Computed values

Q: What does r²SCAN give for KCd2Zn2As2P (space group R-3m)?
A: The minimum Zn–As interatomic distance is 2.45 Å, the minimum Cd–As interatomic distance is 2.67 Å, the minimum Cd–P interatomic distance is 2.70 Å and the minimum K–As interatomic distance is 3.40 Å.

Task: estimate the r²SCAN+rVV10 result for monoclinic BeI4In2 (space group No. 4).
Answer: minimum Be–I interatomic distance 2.41 Å and minimum In–I interatomic distance 3.33 Å

Q: What does r²SCAN give for tetragonal Ge2Ni4Y (space group No. 136)?
A: The minimum Ni–Ge interatomic distance is 2.38 Å and the minimum Y–Ge interatomic distance is 2.86 Å.

Task: estimate the r²SCAN result for hexagonal CaPd3Zn2 (space group No. 191).
Answer: minimum Pd–Zn interatomic distance 2.54 Å and minimum Ca–Zn interatomic distance 3.22 Å

Q: What does r²SCAN give for cubic AlCoGeRu (space group No. 216)?
A: The minimum Co–Al interatomic distance is 2.53 Å, the minimum Co–Ge interatomic distance is 2.53 Å and the minimum Ru–Al interatomic distance is 2.53 Å.

Task: estimate the r²SCAN+U result for cubic CrF6Fr3 (space group No. 225).
Answer: minimum Cr–F interatomic distance 1.92 Å and minimum Fr–F interatomic distance 2.87 Å

Task: estimate the r²SCAN result for rhombohedral La2Rh3Zn (space group No. 166).
Answer: minimum Rh–Zn interatomic distance 2.59 Å and minimum La–Rh interatomic distance 2.89 Å

Task: estimate the r²SCAN+rVV10 result for monoclinic Cl2IrTh2 (space group No. 12).
Answer: minimum Th–Ir interatomic distance 2.80 Å and minimum Th–Cl interatomic distance 3.00 Å

Q: What does r²SCAN give for CaNiSn2 (space group P21/m)?
A: The minimum Ni–Sn interatomic distance is 2.47 Å and the minimum Ca–Sn interatomic distance is 3.36 Å.

Task: estimate the r²SCAN result for CaNiRhP2 (space group I-4m2).
Answer: nearest-neighbour P–P distance 2.25 Å, minimum Ni–P interatomic distance 2.35 Å, minimum Rh–P interatomic distance 2.35 Å and minimum Ca–P interatomic distance 3.01 Å

Q: What does r²SCAN give for rhombohedral AuLa3Pd8 (space group No. 160)?
A: The nearest-neighbour Pd–Pd distance is 2.70 Å, the minimum La–Pd interatomic distance is 3.01 Å and the minimum Pd–Au interatomic distance is 3.04 Å.

Q: What does r²SCAN give for URhIn (space group P-62m)?
A: The minimum Rh–In interatomic distance is 2.73 Å and the minimum U–Rh interatomic distance is 3.00 Å.